Calculated properties

Mn2Au3 (I4/mmm) was studied in BEEF-vdW, where its theoretical bandgap equals 0.0 eV.
Within PBEsol, MgHf2Ni9 (No. 123) (+1.6% biaxial strain in the (001) plane) is found to have a magnetization M of 0.1 μB/atom.
Within HSE12s, Os3Pd4 (C2/m) (on the lattice of Fe3Pd4) is found to have a D(E) averaged from about 0.2 eV below to about 0.2 eV above E_F of 0.811 states/eV per atom.
Within HSE06, RbAlS2 (No. 84) is found to have a theoretical bandgap of 4.0 eV.
Within GW (G0W0@PBEsol), LaF3 (No. 194) (-2% uniaxial strain along [0001]) is found to have an energy at which optical absorption first reaches 10 per micrometre of 11.20 eV, an optical reflectance for 589 nm light of 5.136 %, an index of refraction n for 589 nm light of 1.586, an imaginary part of the refractive index at 589 nm of 0.000, an index of refraction n for 193 nm light of 1.661 and an imaginary part of the refractive index at 193 nm of 0.000. In experiments on unstrained LaF3 (tysonite, P-3c1), the refractive index is 1.6 (single crystal).
Within HSE12s, Gd2BiO2 (No. 139) (-2% biaxial strain in the (001) plane) is found to have a D(E) averaged from about 0.2 eV below to about 0.2 eV above E_F of 0.102 states/eV per atom, a spin polarization around the Fermi energy of -1.47 %, a largest local magnetic moment (spin contribution) of 6.950 Bohr magnetons, an E(ε) − E(0) of 9.899 meV per atom and a mean in-plane stress σ_∥ (positive = tensile) of -3.936 GPa.
Within MACE-MPA-0 (machine-learned potential), Zr2PtCo (No. 11) is found to have a K_0 of 144 GPa.
Sr2CaRuO6 (No. 87) (-2.4% biaxial strain in the (001) plane) was studied in HSE12s, where its volume per atom equals 13 Å3/atom.
Within r2SCAN, Cu2InGaSe4 (No. 82) is found to have a volume per atom of 25 Å3/atom.
Within PET-OMat-S (machine-learned potential), ScCu4As2 (P42/mnm) is found to have a K_0 of 110 GPa.
Within r2SCAN+rVV10, BaFe2Se4 (I4/m) (remark: not the ground state) is found to have a theoretical bandgap of 0.0 eV.
Ni5Cu2Au2 (Immm) was studied in r2SCAN, where its D(E) averaged from about 0.2 eV below to about 0.2 eV above E_F equals 0.934 states/eV per atom, its spin polarization around the Fermi energy equals -66.32 % and its largest local magnetic moment (spin contribution) equals 0.592 Bohr magnetons.
Ta5TiGa2C2 (No. 38) was studied in PBEsol, where its D(E) averaged from about 0.2 eV below to about 0.2 eV above E_F equals 0.449 states/eV per atom, its shear modulus (VRH average) equals 106.2 GPa, its Hill Young's modulus E_H equals 274.5 GPa, its Poisson's ratio (Voigt–Reuss–Hill average) equals 0.293, its polycrystalline longitudinal sound velocity equals 5.281 km/s and its transverse wave speed c_T in a polycrystalline solid equals 2.859 km/s.
thortveitite-type Sc2Si2O7 was studied in r2SCAN, where its electron effective mass m* equals 1.96 m₀.
C3H5Cl5NNb (No. 33) was studied in HISS, where its theoretical smallest direct gap equals 4.138 eV.
Within MACE-MPA-0 (machine-learned potential), Cs2FeBrF6 (No. 139) (-2.4% uniaxial strain along [110]) is found to have a volume per atom of 20 Å3/atom.
Na2LiCu3Ge6 (R32) was studied in HSE06, where its theoretical bandgap equals 0.0 eV.
Within PBEsol, Sr3Lu4O9 (No. 146) is found to have a volume per atom of 15 Å3/atom.
Sn3Zr2SSe9 (No. 156) was studied in r2SCANh, where its theoretical bandgap equals 1.0 eV.
CuInSe2 (R-3m) (+3% biaxial strain in the (0001) plane, other dimensions held) was studied in HSE06, where its theoretical bandgap equals 0.0 eV. Measurements on unstrained CuInSe2 (I-42d) find a band gap of 1.04 eV (298 K).
Within LDA, LiCoC4O4 (No. 215) is found to have a volume per atom of 17 Å3/atom.
Ga2AlPS3 (Cm) was studied in HSE06, where its theoretical bandgap equals 2.2 eV.
In6TeSe2S3 (No. 156) (-3% uniaxial strain along [11-20]) was studied in revPBE0 (remark: doubtful), where its theoretical smallest direct gap equals 1.208 eV.
SrTi2HfO6 (No. 123) (at 4 GPa) was studied in optB88-vdW, where its D(E) averaged from about 0.2 eV below to about 0.2 eV above E_F equals 0.472 states/eV per atom.